{"formula": "a-InGaZnO4", "case": "O atom (of a hydroxyl; neighbours Zn at 2.07 Å (which has 5 O), In at 2.30 Å (5 O); H at 0.971 Å; 0.97 Å from the defect) at interstitial H (charge -1; as a hydroxyl; nearest metals Zn at 2.4 Å, Ga at 2.4 Å, Zn at 2.5 Å, In at 2.7 Å and In at 2.8 Å)", "xc": "r2SCAN ΔSCF", "remark": "a learned potential made the glass; metals trap two of the electrons, and in HSE06 such forms are almost never as stable as charge +1; without the cell's charged background, about 0.2 eV higher per unit of positive charge", "core-level O 1s binding-energy shift (relative to its element's mean in the defect-free film) [eV]": 0.60}
{"formula": "baddeleyite-type hafnium oxide", "case": "native Hf interstitial, charge 0, atom: O with 4 Hf at 2.08 to 2.30 Å, 3.2 Å from the defect", "xc": "PBEsol ΔSCF on r2SCAN geometries", "remark": "such values missed their lab check", "core-level O 1s binding-energy shift (relative to the same site in the perfect crystal) [eV]": -0.34, "core-level O 1s binding-energy shift (relative to the mean over O's sites in the perfect crystal) [eV]": -0.10}
{"formula": "(101)-oriented α-cristobalite SiO2 with a single-silanol surface concentration of 4.9 × 10¹⁴ cm⁻²", "case": "O atom (in C6H20Hf2N3O3; bonded to H and Hf; accepting an H bond from O) of the adsorbed product of the step Hf-O-H* + Hf(NMe2)4 → Hf-O-Hf(NMe2)3* + HNMe2 (earlier: HfCl4 binds at O-H and loses Cl as HCl, then H2O replaces the grafted group's Cl with OH, releasing HCl (three times)), coverage 0.61 per nm²", "xc": "r2SCAN ΔSCF on r2SCAN+rVV10 geometries", "remark": "not checked against measurements; the product may have lower forms", "core-level O 1s binding-energy shift (relative to O bonded to 2 H in gaseous H2O) [eV]": -1.98, "initial-state part of the O 1s shift (relative to O bonded to 2 H in gaseous H2O) [eV]": 0.60, "final-state (screening) part of the O 1s shift (relative to O bonded to 2 H in gaseous H2O) [eV]": -2.58}
{"formula": "alpha-alumina", "case": "Mg-for-Al substitution adjacent to an interstitial H atom, charge 0, atom: O with 3 Al at 1.81 to 1.93 Å and 1 Mg at 1.87 Å, 1.9 Å from the defect", "xc": "PBEsol ΔSCF on r2SCAN geometries", "remark": "such values missed their lab check", "core-level O 1s binding-energy shift (relative to the perfect crystal) [eV]": -0.42}
{"formula": "bixbyite indium oxide", "case": "Se-for-O substitution, charge 0, atom: O with 4 In at 2.14 to 2.28 Å, 2.8 Å from the defect", "xc": "r2SCAN ΔSCF", "remark": "such values missed their lab check", "core-level O 1s binding-energy shift (relative to the perfect crystal) [eV]": -0.32, "initial-state part of the O 1s shift (relative to the perfect crystal) [eV]": -0.22, "final-state (screening) part of the O 1s shift (relative to the perfect crystal) [eV]": -0.10}
{"formula": "Al2O3 on Al0.25Ga0.75N(0001)", "case": "O atom (bonded to 3 Al at 1.74 to 1.97 Å; 1.1 Å from the defect's centre; 4.7 Å into the amorphous Al2O3 from the interface at the N face (000-1) of Al0.25Ga0.75N) at an O vacancy (charge +2; 3.9 Å into the amorphous Al2O3 from the interface at the N face (000-1) of Al0.25Ga0.75N) in a stack", "xc": "r2SCAN ΔSCF on HSE06 geometries", "remark": "atoms' shifts narrowly missed their lab check; one small model of the interface; the glass has partly ordered; includes a wider rearrangement of the stack; atoms move off their sites", "core-level O 1s binding-energy shift (relative to the mean line inside the amorphous Al2O3 without the defect) [eV]": 1.15}
{"formula": "Si(110)–SiO2 interface", "case": "O atom (bonded to 2 Si at 1.62 to 1.64 Å with an angle of 127°; 2.3 Å from the defect's centre; 2.3 Å into the amorphous SiO2 from the interface) at an O vacancy (charge 0; 0.6 Å into the amorphous SiO2 from the interface) in a stack", "xc": "r2SCAN ΔSCF on HSE06 geometries", "remark": "atoms' shifts narrowly missed their lab check; one small model of the interface", "core-level O 1s binding-energy shift (relative to the same atom without the defect) [eV]": -0.19}
{"formula": "ordered Hf0.5Zr0.5O2", "sg": "Pc, no. 7", "case": "native O interstitial, polar orthorhombic phase, Hf and Zr in alternate (001) planes, charge 0, on the O site with 2 Zr at 2.04 to 2.16 Å and 1 Hf at 2.13 Å, atom: O with 1 O at 1.46 Å, 2 Hf at 2.09 to 2.74 Å and 2 Zr at 2.17 to 2.84 Å, part of the defect", "xc": "PBEsol ΔSCF on r2SCAN geometries", "remark": "such values missed their lab check", "core-level O 1s binding-energy shift (relative to the mean over O's sites in the perfect crystal) [eV]": 2.01}
{"formula": "adsorbate-free Ru(0001)", "case": "O atom (bonded to C and Hf) of intact adsorbed Hf(OMe)4, coverage 0.99 per nm²", "xc": "r2SCAN ΔSCF on r2SCAN+rVV10 geometries", "remark": "not checked against measurements; the hole is probably overscreened in this small cell", "core-level O 1s binding-energy shift (relative to O bonded to C and Hf in gaseous Hf(OMe)4, after adding the adsorbate-free surface's work function) [eV]": -0.52, "final-state (screening) part of the O 1s shift (relative to O bonded to C and Hf in gaseous Hf(OMe)4, after adding the adsorbate-free surface's work function) [eV]": -1.84}
{"formula": "clean (110) surface of RuAl", "case": "O atom (in C8H10O2Ru; bonded to C, and to Ru of the surface; one of 2 alike) of reacted tricarbonyl(2,3-dimethylbutadiene)ruthenium (split into C8H10O2Ru (on Al and Ru) and CO (on Ru)), coverage 1.00 per nm²", "xc": "RPBE ΔSCF on r2SCAN+rVV10 geometries", "remark": "not checked against measurements; other products may be lower", "core-level O 1s binding-energy shift (relative to O bonded to C in gaseous Ru(dmbd)(CO)3, after adding the adsorbate-free surface's work function) [eV]": -3.67}
{"formula": "a-InGaZnO (In:Ga:Zn = 1:4:1)", "case": "O atom (of a hydroxyl; neighbours Ga at 1.86 Å (which has 4 O), Zn at 1.93 Å (4 O); H at 0.994 Å; 0.99 Å from the defect) at interstitial H (charge -1; as a hydroxyl; nearest metals Ga at 2.4 Å, Zn at 2.6 Å, In at 2.8 Å, In at 2.9 Å and Ga at 3.2 Å)", "xc": "r2SCAN ΔSCF", "remark": "a learned potential made the glass; metals trap two of the electrons, and in HSE06 such forms are almost never as stable as charge +1; without the cell's charged background, about 0.2 eV higher per unit of positive charge", "core-level O 1s binding-energy shift (relative to its element's mean in the defect-free film) [eV]": 0.80}
{"formula": "2×1-reconstructed Si(100) slab with both atoms of every dimer singly F-terminated", "case": "O atom (in C5H13AlO; bonded to C and Al, and to Si of the surface) of reacted AlMe2(OiPr) (turned into C5H13AlFO (with F from the slab, on Si)), coverage 0.85 per nm²", "xc": "PBEsol ΔSCF on r2SCAN+rVV10 geometries", "remark": "not checked against measurements; other products may be lower", "core-level O 1s binding-energy shift (relative to O bonded to C and Al in gaseous AlMe2(OiPr)) [eV]": 1.73}
{"formula": "a-InGaZnO (In:Ga:Zn = 1:3:2)", "case": "O atom (neighbours Ga at 1.91 Å (which has 4 O), In at 2.14 Å (5 O), In at 2.14 Å (5 O), Zn at 2.43 Å (4 O); 2.69 Å from the defect) at an O vacancy holding one H (charge -1; as H on metal; the missing O was bonded to 1 In and 2 Ga; nearest metals Ga at 1.5 Å, Ga at 1.7 Å, In at 2.7 Å, Zn at 3.1 Å and In at 3.5 Å)", "xc": "LAK ΔSCF on r2SCAN geometries", "remark": "not checked against measurements; a learned potential made the glass; metals trap two of the electrons, and in HSE06 such forms are almost never as stable as charge +1; without the cell's charged background, about 0.2 eV higher per unit of positive charge", "core-level O 1s binding-energy shift (relative to its element's mean in the defect-free film) [eV]": -0.63}
{"formula": "adsorbate-free Ir(111)", "case": "O atom (bonded to Mo, and to Ir of the surface) of intact adsorbed MoOCl4, coverage 0.98 per nm²", "xc": "RPBE ΔSCF on r2SCAN+rVV10 geometries", "remark": "not checked against measurements; partly dissociated, with a bond stretched by over 18%; at best metastable, as a reacted form is lower", "core-level O 1s binding-energy shift (relative to O bonded to Mo in gaseous MoOCl4, after adding the adsorbate-free surface's work function) [eV]": -3.39}
{"formula": "amorphous ZrO2 film on amorphous Al2O3", "case": "O atom (bonded to 1 Al at 1.82 Å and 2 Zr at 2.05 to 2.18 Å; 1.7 Å from the defect's centre; 1.3 Å into the amorphous ZrO2 from the interface) at an O vacancy (charge +1; spin moment 1 μB; 1.7 Å into the amorphous ZrO2 from the interface) in a stack", "xc": "r2SCAN ΔSCF on HSE06 geometries", "remark": "atoms' shifts narrowly missed their lab check; one small model of the interface; the mean of any spin-split line; includes a wider rearrangement of the stack; the carrier is trapped on other atoms nearby", "core-level O 1s binding-energy shift (relative to the same atom without the defect) [eV]": -0.21}
{"formula": "Ge(110)–GeO2 interface", "case": "O atom (bonded to 2 Ge at 1.74 Å with an angle of 143°; 5.6 Å into the amorphous GeO2 from the interface) in a stack", "xc": "HSE06 ΔSCF", "remark": "atoms' shifts narrowly missed their lab check; one small model of the interface", "core-level O 1s binding-energy shift (relative to the mean line inside the amorphous GeO2) [eV]": 0.07}